Computed values

According to PBEsol on r2SCAN geometries, dissolved Mo in Ni3Si (space group Pm-3m) (rich limits set by the pure elements or spontaneous vacancies, ignoring other compounds) (remark: not checked against measurements) has an equilibrium activation energy of diffusion as an interstitial, from its most stable site (Ni-rich) of 6.53 eV and an equilibrium activation energy of diffusion as an interstitial, from its most stable site (Si-rich) of 5.48 eV.
At the PBEsol on r2SCAN geometries level, interstitial Mn in Nb (space group Im-3m) (remark: not checked against measurements) shows a solution energy (against bulk Mn) of 2.53 eV.
According to r2SCAN with HSE06 band edges, Cu at an interstitial site in dysprosium(III) oxide (Dy2O3) (space group Ia-3) (growth conditions chosen to minimise the dopant's formation energy, Cu chemical potential 0 eV referenced to the element) (remark: a lower state may be missing; the guest's 4f shell is frozen; not checked against measurements) has a formation energy with Fermi level at valence band top (charge +1) of -0.68 eV.
According to transition-state theory on rev-vdW-DF2//r2SCAN+rVV10, the reaction Mg-O-H* + InMe3 → Mg-O-InMe2* + CH4 (next cycle's ligand exchange; following O-H* + MgCp2 → O-Mg(C5H5)* + CpH and then O-Mg(C5H5)* + H2O → O-Mg(OH)* + CpH; the grafted Mg is bonded to two O and one OH of the surface) on α-cristobalite SiO2(101) with 4.9 single silanols per nm² (1.63 nm² cell) (remark: r2SCAN+rVV10 missed its lab check on barriers; the reference surface relaxed to a lower form; the starting fragment isn't quite the equation's) has a log10 of the rate constant of crossing the barrier in s⁻¹ (from the adsorbed state, 100 °C) of 10.5, a log10 of the rate constant of crossing the barrier in s⁻¹ (from the adsorbed state, 200 °C) of 11.0, a log10 of the rate constant of crossing the barrier in s⁻¹ (from the adsorbed state, 300 °C) of 11.4 and a log10 of the rate constant of crossing the barrier in s⁻¹ (from the adsorbed state, 400 °C) of 11.6.
According to r2SCAN on r2SCAN+rVV10 geometries, an F atom (in FXe; bonded to Xe) of reacted XeF2 (split into FXe (on O) and F (on Zn)) on fluorinated wurtzite ZnO(10-10), with 11.9 F per nm² (coverage 0.75 per nm²) (remark: the surface is metastable, as it has a lower form; other products may be lower) has a Bader charge of F (ground state) of -0.57 e.
At the RPBE//rev-vdW-DF2 level, N2(ads) on Ir(111) with an initial EtCp coverage of 1.9 per nm² (in-plane cell area 1.61 nm²) (remark: the same calculation in rev-vdW-DF2 missed its lab check on clean surfaces) shows an adsorption energy (negative if bound) of 0.23 eV.
According to transition-state theory with Eckart tunneling on PBE0-D3(BJ)//ωB97X-D3(BJ), the gas-phase protolysis Rh(CH3O)2Cl + CH3OH → Rh(CH3O)3 + HCl (remark: the same calculation in ωB97M-V missed its lab check on rates) has a log10 of the rate constant in cm³ molecule⁻¹ s⁻¹ (100 °C, high-pressure limit) of -22.0, a log10 of the rate constant in cm³ molecule⁻¹ s⁻¹ (200 °C, high-pressure limit) of -20.4, a log10 of the rate constant in cm³ molecule⁻¹ s⁻¹ (300 °C, high-pressure limit) of -19.3 and a log10 of the rate constant in cm³ molecule⁻¹ s⁻¹ (400 °C, high-pressure limit) of -18.5.
According to ωB97M-V//r2SCAN+rVV10, Si(100)-(2×1) with one Br on each dimer atom and adsorbed MoO2Cl2 (coverage 0.85 per nm², reacted: MoO2Cl2Br (with Br from the surface, on Si)) (remark: not checked against measurements; other products may be lower) has a reactive adsorption energy from the gas (negative if exothermic) of -0.32 eV.
According to r2SCAN meta-GGA, solute Pd atoms in tungsten monocarbide (WC) (space group P-6m2) (chemical potentials bounded by the elemental phases or spontaneous vacancy formation, competing compounds not considered) (remark: not checked against measurements) has an equilibrium activation energy of diffusion as an interstitial, from its most stable site (W-rich) of 9.68 eV and an equilibrium activation energy of diffusion as an interstitial, from its most stable site (C-rich) of 10.14 eV.
According to HSE06 on r2SCAN geometries, an O atom (bonded to 4 Zn; 3.04 Å from the defect) at an O vacancy holding one H (charge -1; as H on metal; the missing O was bonded to 4 Zn; nearest metals Zn at 1.8 Å, Zn at 1.8 Å, Zn at 2.0 Å, Zn at 2.1 Å and Zn at 2.9 Å) in amorphous In-Zn-O with In:Zn = 1:2 (remark: such values missed their lab check; a learned potential made the glass; it may ionize in a larger cell; metals trap two of the electrons, and in HSE06 such forms are almost never as stable as charge +1) has a quadrupole coupling C_Q of ¹⁷O of -1.61 MHz.
According to rev-vdW-DF2//r2SCAN+rVV10, the reaction Hf(dmpe)* + 4 Cl* → Hf vacancy + HfCl4(dmpe)(g) (dmpe = 1,2-bis(dimethylphosphino)ethane) at a top Hf atom (originally bonded to 4 O and 3 Cl) on Cl-terminated (-111) surface of monoclinic HfO2 with 9.2 Cl atoms per nm² (surface area of 1.31 nm² per cell) (remark: not checked against measurements; includes the strain of a crowded layer; may include a rearrangement of the surface) has a desorption energy of the etch product of 1.40 eV.
According to r2SCAN+rVV10, the etch step (*Ge)2(*SiH)Ge• + FNO(g) → (*Ge)2(*SiH)GeF + NO(g) (the dangling bond taking F from FNO) on H-terminated Si0.5Ge0.5(100)-(2×1) with one H per dimer atom (simulation cell of 1.22 nm²) (remark: one random arrangement of the alloy) has a zero-point correction to the reaction energy (from the separated reactants to the separated products) of -0.02 eV.
According to DFT (PBEsol), F randomly substituted for Co in cobalt disilicide (CoSi2) (space group Fm-3m) (2.9 defects per 100 lattice sites, i.e. 9% of the Co sublattice) (remark: many defects may have changed form on relaxing; not fully relaxed) has a density of states at the Fermi level of 0.28 states/(eV atom).
According to DFT (PBEsol), a 3-atom Nb cluster on TiN(111), with a full layer of NH in the places of the next N (unreacted with the surface) (remark: the same calculation in r2SCAN+rVV10 missed its lab check; rests on an intact structure that is metastable against reacting with the surface; an idealized termination) has an energy of the heaped or upright form less the flat-lying form of 1.88 eV.
At the r2SCAN on HSE06 geometries level, Ti at the Hf position neighboring an O monovacancy in hafnium(IV) silicate (HfSiO4) (space group I41/amd) (charge -2, spin 1, about Cs symmetry, nucleus: O with 1 Si at 1.61 Å, 1 Hf at 2.06 Å and 1 Ti at 2.27 Å, 2.27 Å from the atom with the most spin, mean of 2 alike) shows a quadrupole coupling eQVzz/h of ¹⁷O of -3.07 MHz and a net spin on the atom (in its Voronoi cell) of 0.028 electrons.
According to r2SCAN with semicore states, an O atom (bonded to 2 In and 1 Ga at 1.83 to 2.22 Å) in amorphous In-Ga-O with In:Ga = 1:2 (quenched structure 3, no defects) (remark: such values missed their lab check; a learned potential made the glass) has a quadrupole coupling C_Q of ¹⁷O of 5.42 MHz.
At the r2SCAN+rVV10//rev-vdW-DF2 level, the reaction Ru(acac)3* → Ru(CH3C(O)CHC(CH2)O)(acac)2* + H* on Ru(10-11) (acac: acetylacetonate) (remark: the same calculation in rev-vdW-DF2 missed its lab check; close to its periodic image, so may depend on the cell's size) shows an activation barrier from the adsorbed reactant of 0.09 eV.
At the PBEsol ΔSCF on r2SCAN+rVV10 geometries level, a C atom (bonded to 3 H and N; one of 8 alike) of intact adsorbed Hf(NMe2)4 on clean (010)-oriented NiSi surface (Pnma convention, b shorter than a and c) (0.44 nm⁻² coverage) (remark: its lab check passed, but had no case like this; the thin slab distorts; the surface is metastable, as it has a lower form; partly dissociated, with a bond stretched by over 18%; a charge-transfer final state, so the main line may lie higher) shows a core-level C 1s binding energy (from the Fermi level, calibrated to one measured line) of 286.00 eV.
According to DFT (PBEsol), perovskite-type BaTiO3 in which lanthanum replaces 3 of the barium atoms and aluminum replaces 3 of the titanium atoms in 8 formula units (Cm structure, one quasi-random supercell, no external stress, pseudo-cubic axes a, b, c from shortest to longest) (remark: the same calculation in r2SCAN+rVV10 missed its lab check; the cell is polar, so this may be a frozen ferroelectric's response) has a soft-mode frequency along a of 128 cm-1, a soft-mode frequency along b of 44 cm-1, a soft-mode frequency along c of 44 cm-1, a soft-mode share of the ionic permittivity along a of 0.11, a soft-mode share of the ionic permittivity along b of 0.46 and a soft-mode share of the ionic permittivity along c of 0.46.
According to harmonic transition-state theory on RPBE//rev-vdW-DF2, SiH3N(CH3)2* splitting into N(CH3)2* and SiH3* on the (112) facet of tetragonal MoSi2, Si-terminated, with 2.4 (CH3)3CN per nm² preadsorbed (in-plane cell area 1.65 nm²) (remark: DFT didn't follow the whole path; may be too fast, as any rise to the separated fragments isn't counted; the reactant is unbound in this method, so this means little) has a log10 of the forward rate constant in s⁻¹ (200 °C) of -13.8, a log10 of the forward rate constant in s⁻¹ (300 °C) of -9.7 and a log10 of the forward rate constant in s⁻¹ (400 °C) of -6.8.
According to DFT (PBEsol), the band of the bend of OH bonded to two Al (mixed with the Al-O stretch of OH bonded to two Al; the 3rd highest in wavenumber of 4 such; 2 modes per cell) at the reacting site after the step O-H* + Hf(MeCp)2Me(OMe) → O-Hf(MeCp)2(OMe)* + CH4 on hydroxylated alpha-Al2O3 (0001) carrying 15.3 × 10¹⁴ bridging OH/cm² (in-plane cell area of 1.4 nm²) (remark: such values missed their lab check in r2SCAN+rVV10; the product may have lower forms; less sure, as it couples to atoms that were held) has a harmonic wavenumber (intensity-weighted mean) of 685 cm-1.
According to r2SCAN+rVV10, the reaction Si-Si + H2 → Si-H + H-Si of one molecule with one Si-Si bond in amorphous Si44O66 cell representing SiOₓ at x = 1.5 (one bond selected for low TS energy, r = 2.36 Å, CN(attacked Si) = 2 O + 2 Si, CN(leaving Si) = 2 O + 2 Si, angles to the bond at the leaving atom 97°, 115° and 117°) (remark: not checked against measurements; the glass is a bond-switching model) has an energy of the molecule beside the bond before it reacts (relative to the free gas and the empty glass) of 0.33 eV.
At the DFT (PBEsol) level, Mn substituting for Ni at the coincidence interface of Si-terminated NiSi2(111) with O-terminated α-quartz SiO2(0001) (area per solute 0.88 nm², supercell with 7:4 surface cells, rotation angle 19.1°, in-plane strains in SiO2 of 2.4% and 2.4%) (remark: the same calculation in r2SCAN missed its lab check; an idealized interface, with no sites tried inside the SiO2; the partner has distorted; the conductor would break within itself first; the bare oxygen-rich face may have a lower form) shows a Rice-Wang change in the work of separation per solute atom (negative if embrittling) (solute on the NiSi2 fracture surface) of 0.53 eV.
According to r2SCAN molecular dynamics, the B primary knock-on atom (PKA) in boron nitride (BN) (space group F-43m) (primary knock-on atom with 4 bonds to N, initial kinetic energy 51.4 eV, directed along [1 1 0.17], 28° from head-on with a bonded neighbor, aimed 0.3 Å wide of the B atom 2.5 Å ahead, one 184-atom simulation at 0 K) has a distance of the struck atom from its site (at 22.5 fs) of 3.10 Å, a distance of the struck atom from its site (at 35.51 fs) of 3.49 Å, a distance of the struck atom from its site (at 50.6 fs) of 3.13 Å, a distance of the struck atom from its site (at 76.95 fs) of 2.92 Å, a distance of the struck atom from its site (at 115.14 fs) of 3.16 Å and a distance of the struck atom from its site (at 172.15 fs) of 3.30 Å.